Computed values

| Crystal | Space group | Case | Functional | Remark | Result |
|---|---|---|---|---|---|
| InPd2RhSn2Y3(010) surface | Amm2, No. 38 | 19.9 Å thick | GGA-PBEsol | doubtful | D(E) averaged from about 0.2 eV below to about 0.2 eV above EF 0.496 states/eV per atom |
| C3Nb2Zr2 | R-3m, No. 166 | - | r²SCAN | - | D(E) averaged from about 0.2 eV below to about 0.2 eV above EF 0.480 states/eV per atom |
| Al3Ga2Mg2 | C2/m, No. 12 | - | r2SCAN+D3(BJ) | - | D(E) averaged from about 0.2 eV below to about 0.2 eV above EF 0.263 states/eV per atom |
| CoTi | - | (001) slab, ~8 Å thick | GGA-PBEsol | - | D(E) averaged from about 0.2 eV below to about 0.2 eV above EF 0.897 states/eV per atom |
| Ta4SnC2P | P-6m2 | (11-20) surface, 6.5 Å film | r²SCAN | - | D(E) averaged from about 0.2 eV below to about 0.2 eV above EF 0.421 states/eV per atom |
| SrRhSn | P4/nmm | (100) surface, 9.0 Å film | r²SCAN | - | D(E) averaged from about 0.2 eV below to about 0.2 eV above EF 0.477 states/eV per atom |
| InMgZn(11-20) surface | P-6m2, No. 187 | 13.9 Å thick | r2SCAN+SOC | - | D(E) averaged from about 0.2 eV below to about 0.2 eV above EF 0.389 states/eV per atom |
| Ge2LaPtRh(100) surface | P4/nmm, No. 129 | 4.3 Å thick | BEEF-vdW | doubtful | D(E) averaged from about 0.2 eV below to about 0.2 eV above EF 0.766 states/eV per atom |
| AuNb4(001) surface | C2/m, No. 12 | 21.7 Å thick | LDA | - | D(E) averaged from about 0.2 eV below to about 0.2 eV above EF 0.945 states/eV per atom |
| Hf3Rh2Ta(110) surface | P4/mmm, No. 123 | 9.2 Å thick | TASK | - | D(E) averaged from about 0.2 eV below to about 0.2 eV above EF 0.509 states/eV per atom |
| Ag4Au5Pt | P4/mmm, No. 123 | - | GGA-PBEsol | - | D(E) averaged from about 0.2 eV below to about 0.2 eV above EF 0.302 states/eV per atom |
| Al5CoRu4 | P4/mmm, No. 123 | - | r²SCAN | - | D(E) averaged from about 0.2 eV below to about 0.2 eV above EF 0.672 states/eV per atom |
| InLa3Mg2 | P4/mmm, No. 123 | - | HSE | - | D(E) averaged from about 0.2 eV below to about 0.2 eV above EF 0.963 states/eV per atom |
| GaO2V | - | (11-20) slab, thickness t ≈ 8 Å (ordered-cell indices), In substitution at the outermost Ga sites | GGA-PBEsol | - | D(E) averaged from about 0.2 eV below to about 0.2 eV above EF 0.377 states/eV per atom; spin polarisation of the electronic states near the Fermi level -9.09 %; maximum site-projected spin moment 0.511 μ_B |
| PuCl3 | P63/m | (0001) surface, 8.3 Å film | MS0 | doubtful | D(E) averaged from about 0.2 eV below to about 0.2 eV above EF 1.753 states/eV per atom; spin polarisation of the electronic states near the Fermi level 100 % |
| AgPd2Sc2(100) surface | P4/mbm, No. 127 | 7.3 Å thick | SOGGA | doubtful | D(E) averaged from about 0.2 eV below to about 0.2 eV above EF 0.941 states/eV per atom |
| Mg2Pd4Sn3 | - | (001) film, about 9 Å thick ({0001} on the underlying hexagonal axes), with Pb for the outermost Sn | r²SCAN | - | D(E) averaged from about 0.2 eV below to about 0.2 eV above EF 0.366 states/eV per atom |
| AlZn3(11-20) surface | R-3m, No. 166 | 8.4 Å thick | LDA | - | D(E) averaged from about 0.2 eV below to about 0.2 eV above EF 0.293 states/eV per atom |
| Hf3SSe2Te3 | R3, No. 146 | two-dimensional (2D) nanosheet, 2 ML | BEEF-vdW | - | D(E) averaged from about 0.2 eV below to about 0.2 eV above EF 0.181 states/eV per atom |
| CaZr5N6 | C2/m | (010) surface, 14.6 Å film | HSE | - | D(E) averaged from about 0.2 eV below to about 0.2 eV above EF 0.259 states/eV per atom |
| InAuNiSn | C2/m | (010) surface, 6.2 Å film | r²SCAN | - | D(E) averaged from about 0.2 eV below to about 0.2 eV above EF 0.486 states/eV per atom |
| FeNi5Pd2(100) surface | I4/mmm, No. 139 | 5.5 Å thick | HSE12s | - | D(E) averaged from about 0.2 eV below to about 0.2 eV above EF 0.275 states/eV per atom; spin polarisation of the electronic states near the Fermi level -8.45 %; maximum site-projected spin moment 3.487 μ_B |
| NbMn2S6 | C2/m | sheet, 2 layers | r2SCAN+rVV10 | - | D(E) averaged from about 0.2 eV below to about 0.2 eV above EF 0.316 states/eV per atom; spin polarisation of the electronic states near the Fermi level -66.17 %; maximum site-projected spin moment 2.874 μ_B |
| Al3MnSc3Si2(10-10) surface | P-62m, No. 189 | 22.8 Å thick | LDA | not the ground state | D(E) averaged from about 0.2 eV below to about 0.2 eV above EF 0.721 states/eV per atom; spin polarisation of the electronic states near the Fermi level -46.48 %; maximum site-projected spin moment 1.753 μ_B |
| TaTi8(110) surface | I4/mmm, No. 139 | 6.1 Å thick | vdW-DF-C09 | - | D(E) averaged from about 0.2 eV below to about 0.2 eV above EF 2.018 states/eV per atom |
| CoMoNb2(110) surface | P4/mmm, No. 123 | 8.9 Å thick | r²SCAN | - | D(E) averaged from about 0.2 eV below to about 0.2 eV above EF 0.828 states/eV per atom; spin polarisation of the electronic states near the Fermi level -2.04 %; maximum site-projected spin moment 1.574 μ_B |
| disilicon carbide(100) surface | I-4m2, No. 119 | 6.5 Å thick | r²SCAN | - | D(E) averaged from about 0.2 eV below to about 0.2 eV above EF 0.127 states/eV per atom |
| Mn3Sb | - | (111) slab, ~9 Å thick | rMS-RPBEl | - | D(E) averaged from about 0.2 eV below to about 0.2 eV above EF 0.695 states/eV per atom; spin polarisation of the electronic states near the Fermi level -8.71 %; maximum site-projected spin moment 2.980 μ_B |
| AgAl2Ni(110) surface | P4/mmm, No. 123 | 10.2 Å thick | LDA | doubtful | D(E) averaged from about 0.2 eV below to about 0.2 eV above EF 0.335 states/eV per atom |
| nickel(110) surface | Fm-3m, No. 225 | 7.3 Å thick | LDA | - | D(E) averaged from about 0.2 eV below to about 0.2 eV above EF 1.865 states/eV per atom; spin polarisation of the electronic states near the Fermi level -82.79 %; maximum site-projected spin moment 0.749 μ_B |
| Ti5Fe4Rh | P4/mmm | (110) surface, 4.2 Å film | GGA-PBEsol | - | D(E) averaged from about 0.2 eV below to about 0.2 eV above EF 1.007 states/eV per atom; maximum site-projected spin moment 0.000 μ_B |
| purple plague (AuAl2) | - | (311)-oriented surface, 5.4 Å thick | r2SCAN+SOC | doubtful | D(E) averaged from about 0.2 eV below to about 0.2 eV above EF 0.441 states/eV per atom |